First-principles data

1. α-gallium mononitride, Va_Ga-Fe_Ga complex, charge -2, spin 3, about C1 symmetry, nucleus: Ga with 4 N at 1.90 to 1.96 Å, 3.17 Å from the atom with the most spin: PBEsol on HSE06 geometries (remark: not a gapped ground state in this method) C_Q(⁶⁹Ga) -16.1 MHz, Voronoi spin population of the atom 0.013 electrons
2. monoclinic gallium sesquioxide, O_i-O_i complex, charge -1, spin 1/2, about Ci symmetry, nucleus: Ga with 6 O at 1.92 to 2.08 Å, 4.4 Å from the atom with the most spin, mean of 2 alike: PBEsol on HSE06 geometries (remark: this charge is never the stable one) C_Q(⁶⁹Ga) 10.5 MHz, Voronoi spin population of the atom 0.002 electrons
3. InGaZnO4 (indium gallium zinc oxide) (#10), F_i-Mg_Zn complex, Ga and Zn ordered in rows, charge 0, spin 1/2, about C1 symmetry, nucleus: Ga with 5 O at 1.88 to 2.12 Å, 3.55 Å from the atom with the most spin: r2SCAN on HSE06 geometries (remark: a lower, rearranged state exists; the sign means little, as η is near 1) C_Q(⁶⁹Ga) -4.99 MHz